Simulation summary

reaction LaCl3(NH3)(g) + e⁻ → LaCl2(NH3)(g) + Cl⁻(g) / r2SCAN-D4//ωB97X-D3(BJ) (remark: not checked against measurements) / thermochemical threshold Eth(0 K) 1.92 eV
the gas-phase ion-pair formation e⁻ + CoF2Cl → CoFCl⁺ + F⁻ + e⁻ / ωB97M-V//ωB97X-D3(BJ) (remark: not checked against measurements) / thermochemical threshold Eth(0 K) 10.42 eV
reaction IrOI2(g) + e⁻ → IrI2(g) + O⁻(g) / PBE0-D3(BJ)//ωB97X-D3(BJ) (remark: not checked against measurements) / thermochemical threshold Eth(0 K) 2.97 eV
reaction ReO(NH2)(g) + e⁻ → ReO(g) + NH2⁻(g) / PBE0-D3(BJ)//ωB97X-D3(BJ) (remark: not checked against measurements; a ground state's spin is unsure; lacks the spin-orbit correction) / thermochemical threshold Eth(0 K) 3.71 eV
dissociative attachment of a free electron to PtI2 (gas phase, products PtI⁻ and I) / B2GP-PLYP-D3(BJ)//ωB97X-D3(BJ) (remark: not checked against measurements) / thermochemical threshold Eth(0 K) 0.25 eV
gas-phase dissociative ionization e⁻ + C6F14 → n-C3F7⁺ + n-C3F7 + 2 e⁻, parent molecule: perfluorohexane / PBE0-D3(BJ)//ωB97X-D3(BJ) / thermochemical threshold Eth(0 K) 12.45 eV
the gas-phase ion-pair formation e⁻ + Si(CF3)Cl3 → Si(CF3)Cl2⁺ + Cl⁻ + e⁻ / CCSD(T)//ωB97X-D3(BJ) (remark: not checked against measurements) / thermochemical threshold Eth(0 K) 9.47 eV
gas-phase dissociative ionization e⁻ + SiEt(NMe2)2 → Si(NMe2)2 + C2H5⁺ + 2 e⁻ / r2SCAN-D4//ωB97X-D3(BJ) (remark: not checked against measurements) / thermochemical threshold Eth(0 K) 9.89 eV
the gas-phase ion-pair formation e⁻ + Rh(OMe) → Rh⁺ + OCH3⁻ + e⁻ / r2SCAN-D4//ωB97X-D3(BJ) (remark: not checked against measurements; an atom's spin-orbit lowering may be too small) / thermochemical threshold Eth(0 K) 8.83 eV
gas-phase dissociative electron attachment e⁻ + YCl2(OiPr) → YCl(OiPr)⁻ + Cl / ωB97M-V//ωB97X-D3(BJ) (remark: not checked against measurements) / thermochemical threshold Eth(0 K) 4.24 eV
dissociative electron capture by Cu(C2H4) in the gas phase to form Cu⁻ and C2H4 / CCSD(T)//ωB97X-D3(BJ) (remark: not checked against measurements) / thermochemical threshold Eth(0 K) -0.96 eV
VO(OH)2⁻ + OH channel of dissociative attachment to VO(OH)3 in the gas phase / B2GP-PLYP-D3(BJ)//ωB97X-D3(BJ) (remark: not checked against measurements) / thermochemical threshold Eth(0 K) 3.37 eV
gas-phase dissociative ionization e⁻ + SnEtCl → SnEt⁺ + Cl + 2 e⁻ / ωB97M-V//ωB97X-D3(BJ) (remark: not checked against measurements) / thermochemical threshold Eth(0 K) 10.65 eV
reaction SnH2I(g) + e⁻ → SnH2⁺(g, loosely bound complex) + I⁻(g) + e⁻ / PBE0-D3(BJ)//ωB97X-D3(BJ) (remark: not checked against measurements) / thermochemical threshold Eth(0 K) 6.64 eV
gas-phase dissociative ionization e⁻ + Si(OH)(OMe)2 → Si(OMe)2⁺ + OH + 2 e⁻ / ωB97M-V//ωB97X-D3(BJ) (remark: not checked against measurements) / thermochemical threshold Eth(0 K) 11.80 eV
ion-pair production in the gas phase (e + CHFCl2 → CHFCl⁺ + Cl⁻ + e) / ωB97M-V//ωB97X-D3(BJ) (remark: not checked against measurements) / thermochemical threshold Eth(0 K) 8.20 eV
H⁺ fragment ion production via e⁻ + YH2(NH2) → YH(NH2) + H⁺ + 2e⁻ in the gas phase / CCSD(T)//ωB97X-D3(BJ) (remark: not checked against measurements) / thermochemical threshold Eth(0 K) 16.68 eV
reaction AlCl2(OCH2CF3)(g) + e⁻ → AlCl2(g) + OCH2CF3⁻(g) / r2SCAN-D4//ωB97X-D3(BJ) (remark: not checked against measurements) / thermochemical threshold Eth(0 K) 2.42 eV
gas-phase dissociative electron attachment e⁻ + Ru(dmae) → Ru⁻ + dmae, dmae: 2-dimethylaminoethoxo / ωB97M-V//ωB97X-D3(BJ) (remark: not checked against measurements; a ground state's spin is unsure; an atom's spin-orbit lowering may be too small) / thermochemical threshold Eth(0 K) 2.44 eV
gas-phase dissociative ionization e⁻ + GeMe2Br → GeMe2 + Br⁺ + 2 e⁻ / r2SCAN-D4//ωB97X-D3(BJ) (remark: not checked against measurements; a structure keeps a stray imaginary mode) / thermochemical threshold Eth(0 K) 14.63 eV
dissociative attachment of a free electron to TaClBr4 (gas phase, products TaBr4⁻ and Cl) / PBE0-D3(BJ)//ωB97X-D3(BJ) (remark: not checked against measurements) / thermochemical threshold Eth(0 K) 1.49 eV
the gas-phase dissociative ionization e⁻ + Ta(NtBu)F2 → TaF2⁺ + NtBu + 2 e⁻ / r2SCAN-D4//ωB97X-D3(BJ) (remark: not checked against measurements) / thermochemical threshold Eth(0 K) 13.90 eV
the gas-phase dissociative electron attachment e⁻ + Si2Me6 → SiMe3⁻ + SiMe3 / r2SCAN-D4//ωB97X-D3(BJ) (remark: not checked against measurements) / thermochemical threshold Eth(0 K) 2.45 eV
ion-pair production in the gas phase (e + CHClBr2 → CHClBr⁺ + Br⁻ + e) / B2GP-PLYP-D3(BJ)//ωB97X-D3(BJ) (remark: not checked against measurements) / thermochemical threshold Eth(0 K) 7.36 eV
gas-phase dissociative electron attachment e⁻ + Sn(CH2Ph)Cl3 → SnCl3⁻ + CH2Ph / ωB97M-V//ωB97X-D3(BJ) (remark: not checked against measurements) / thermochemical threshold Eth(0 K) -1.67 eV
the gas-phase dissociative electron attachment e⁻ + Mg(NH2)(OiPr) → Mg(OiPr)⁻ + NH2 / B2GP-PLYP-D3(BJ)//ωB97X-D3(BJ) (remark: not checked against measurements) / thermochemical threshold Eth(0 K) 2.34 eV
dissociative attachment of a free electron to PtCl2(CO)2 (gas phase, products PtCl(CO)2⁻ and Cl) / ωB97M-V//ωB97X-D3(BJ) (remark: not checked against measurements) / thermochemical threshold Eth(0 K) 0.34 eV
the gas-phase dissociative electron attachment e⁻ + CdO → Cd + O⁻ / PBE0-D3(BJ)//ωB97X-D3(BJ) (remark: not checked against measurements; the neutral has a lower form) / thermochemical threshold Eth(0 K) -0.53 eV
the gas-phase dissociative ionization e⁻ + TiF2(NH2) → TiF(NH2) + F⁺ + 2 e⁻ / r2SCAN-D4//ωB97X-D3(BJ) (remark: not checked against measurements) / thermochemical threshold Eth(0 K) 24.12 eV
gas-phase electron-impact dissociative ionization e + S2F10 → SF5⁺ + SF5 + 2e, parent molecule: disulfur decafluoride / ωB97M-V//ωB97X-D3(BJ) (remark: not checked against measurements) / thermochemical threshold Eth(0 K) 11.23 eV
I⁺ fragment ion production via e⁻ + HfI2 → HfI + I⁺ + 2e⁻ in the gas phase / PBE0-D3(BJ)//ωB97X-D3(BJ) (remark: not checked against measurements; includes a large, rough spin-orbit shift) / thermochemical threshold Eth(0 K) 14.23 eV
dissociative attachment of a free electron to SbClBr (gas phase, products SbBr⁻ and Cl) / ωB97M-V//ωB97X-D3(BJ) (remark: not checked against measurements) / thermochemical threshold Eth(0 K) 1.58 eV